Calculated properties

Mg3P2O8 (011) on top of tetragonal HfO2 (100); r2SCAN+rVV10; interface separation energy: 1.14 J/m^2; minimum distance across the interface d_min: 1.96 Å; interfacial dipole shift: 1.54 eV
Fm-3m Pd(110) on Cmcm Sr2Ta2O7(010); r2SCAN+rVV10 with HSE06 band edges (remark: this method failed a lab check: a barrier's change between two metals on one substrate); n-type Schottky barrier: 0.720 eV; p-type Schottky barrier: 3.64 eV
Nb3Mo5 (P4/mmm), partner: Ru(0001); DFT (r2SCAN); W_adh with Ru(0001) (DFT, r²SCAN): 4.50 J/m^2; W_ad/W_coh with Ru(0001) (r2SCAN): 0.80
R-3m NaYS2(0001) on R-3c Al2O3(0001); r2SCAN+rVV10; interface separation energy: 1.13 J/m^2; minimum distance across the interface d_min: 2.19 Å; interfacial dipole shift: -2.22 eV
SrO (100) deposited on SiO2 (100) [P4_12_12], lattice match 2; r2SCAN+rVV10 with HSE06 band edges; barrier height for holes going from SrO to SiO2: 2.00 eV; barrier height for electrons going from SiO2 to SrO: -0.776 eV
FeSe2 (010) on top of Sr2Ge (100); r2SCAN+rVV10; interface separation energy: 2.07 J/m^2; minimum distance across the interface d_min: 2.53 Å; interfacial dipole shift: 3.14 eV
Au (111) on top of rhombohedral LaAlO3 (11-20); r2SCAN+rVV10; minimum distance across the interface d_min: 2.33 Å; interfacial dipole shift: 0.916 eV
NiB (010)/GeAsSe (001); r2SCAN+rVV10 with HSE06 band edges (remark: this method failed a lab check: a barrier's change between two metals on one substrate); n-type Schottky barrier: 0.842 eV; p-type Schottky barrier: 1.44 eV
Mo3Ge (110)/BeSiN2 (010); r2SCAN+rVV10 with HSE06 band edges (remark: this method failed a lab check: a barrier's change between two metals on one substrate); n-type Schottky barrier: 3.42 eV; p-type Schottky barrier: 3.08 eV
Cu2O (110) deposited on BaSnO3 (110); r2SCAN+rVV10 with HSE06 band edges; barrier height for holes going from Cu2O to BaSnO3: 2.19 eV; barrier height for electrons going from BaSnO3 to Cu2O: 1.55 eV
Ta5Si3 (211) on top of As2Te3 (001); r2SCAN+rVV10 (remark: this method failed a lab check: work of separation); interface separation energy: 2.61 J/m^2
La0.5Y0.5Al0.5In0.5O3/SrZr0.25Ti0.75O3 on NdGaO3(001); a dielectric-dependent hybrid+SOC; barrier height for holes going from La0.5Y0.5Al0.5In0.5O3 to SrZr0.25Ti0.75O3: 0.0363 eV; computed band gap E_g of La0.5Y0.5Al0.5In0.5O3: 6.42 eV; computed band gap E_g of SrZr0.25Ti0.75O3: 3.82 eV
cubic HfO2 (111) deposited on TiO2 (100) [P4_2/mnm]; r2SCAN+rVV10 with HSE06 band edges; barrier height for holes going from HfO2 to TiO2: -0.221 eV; barrier height for electrons going from TiO2 to HfO2: 1.84 eV
Nd2O2S (0001) deposited on CuInSe2 (101); r2SCAN+rVV10 with HSE06 band edges (remark: 4f levels left out); barrier height for holes going from Nd2O2S to CuInSe2: -0.967 eV; barrier height for electrons going from CuInSe2 to Nd2O2S: 2.18 eV
Cu (111) on top of GaPO4 (0001); r2SCAN+rVV10; minimum distance across the interface d_min: 1.97 Å; interfacial dipole shift: -1.41 eV
ZrIr3 (100) on top of YNiSb (100); r2SCAN+rVV10 (remark: this method failed a lab check: work of separation); interface separation energy: 3.62 J/m^2
Co2Si (100) on top of Ru (10-11), lattice match 2; r2SCAN+rVV10; interface separation energy: 4.92 J/m^2; minimum distance across the interface d_min: 2.20 Å; Φ(Co2Si) − Φ(Ru): -0.997 eV
BaMg2P2 (0001) on top of SiSe2 (100), lattice match 2; r2SCAN+rVV10; interface separation energy: 0.219 J/m^2; minimum distance across the interface d_min: 2.79 Å; interfacial dipole shift: 0.169 eV
BaTiF6 (11-20) deposited on InI (001), lattice match 3; r2SCAN+rVV10 with HSE06 band edges; barrier height for holes going from BaTiF6 to InI: -5.84 eV; barrier height for electrons going from InI to BaTiF6: -0.619 eV
Pm-3m VIr3(100) on Fm-3m Au(100), fit 2; r2SCAN+rVV10; interface separation energy: 4.09 J/m^2; minimum distance across the interface d_min: 2.65 Å; Φ(VIr3) − Φ(Au): 0.00853 eV
Cr (100)/YCuO2 (11-20); r2SCAN+rVV10 with HSE06 band edges (remark: this method failed a lab check: a barrier's change between two metals on one substrate); n-type Schottky barrier: 1.94 eV; p-type Schottky barrier: 1.99 eV
2D heterostructure W0.5Mo0.5Te2/PtSe2; r2SCAN+rVV10 with HSE06 band edges; barrier height for electrons going from PtSe2 to W0.5Mo0.5Te2: 0.327 eV
AlGaN2 (100) [wurtzite (11-20)] on top of InPO4 (011); r2SCAN+rVV10; interface separation energy: 1.73 J/m^2; minimum distance across the interface d_min: 1.80 Å; interfacial dipole shift: -1.38 eV
Mg (0001) on top of SrAs (10-10); r2SCAN+rVV10 (remark: this method failed a lab check: work of separation); interface separation energy: 1.05 J/m^2
SrCO3 (001) on top of Ba2Bi2O5 (100); r2SCAN+rVV10; interface separation energy: 0.446 J/m^2; minimum distance across the interface d_min: 2.40 Å; interfacial dipole shift: -0.368 eV
InGa3N4 (010) [wurtzite (11-20)] deposited on Ca3Ti2O7 (100); r2SCAN+rVV10 with HSE06 band edges; barrier height for holes going from InGa3N4 to Ca3Ti2O7: 2.40 eV; barrier height for electrons going from Ca3Ti2O7 to InGa3N4: 0.557 eV
interface of Ga0.9375In0.0625N with AlN, (0001) orientation, at the in-plane lattice constant of GaN; HSE06+SOC; barrier height for electrons going from Ga0.9375In0.0625N to AlN: 1.54 eV; computed band gap E_g of Ga0.9375In0.0625N: 2.96 eV; computed band gap E_g of AlN: 5.08 eV
ε-GaSe (0001) deposited on Ca2SnO4 (010); r2SCAN+rVV10 with HSE06 band edges; barrier height for holes going from GaSe to Ca2SnO4: 0.879 eV; barrier height for electrons going from Ca2SnO4 to GaSe: -1.82 eV
interface of In0.1875Al0.25Ga0.5625As with GaP0.4375As0.5625, (001) orientation, at the in-plane lattice constant of GaAs; HSE06+SOC; barrier height for electrons going from In0.1875Al0.25Ga0.5625As to GaP0.4375As0.5625: 0.181 eV; barrier height for holes going from In0.1875Al0.25Ga0.5625As to GaP0.4375As0.5625: 0.0616 eV; computed band gap E_g of In0.1875Al0.25Ga0.5625As: 1.43 eV; computed band gap E_g of GaP0.4375As0.5625: 1.67 eV
Nb2CP (P63/mmc), (10-12) surface; DFT (r2SCAN); E_vac − E_F: 3.50 eV
TiAl3 (112) on top of TeO3 (01-12); r2SCAN+rVV10 (remark: this method failed a lab check: work of separation); interface separation energy: 6.14 J/m^2
Cu (001)/CaMoO4 (001) interface; r2SCAN+rVV10 (remark: this method failed a lab check: a work of adhesion's change between two substrates); work of interfacial separation per unit area: 0.650 J/m^2; work of adhesion (capped at twice the metal surface energy): 0.655 J/m^2; Young contact angle θ_Y: 133 °